| formula | space group | theory | result |
|---|---|---|---|
| cubic Cu3Ni4ZrO12 | No. 204 | r2SCAN+U | μ0M 0.32 T; spin polarization P at the Fermi energy 100 % |
| monoclinic HfZrTiNi4As4 | No. 6 | DFT (r2SCAN) | resistivity × MFP, worst axis 124 ×10⁻¹⁶ Ω m² |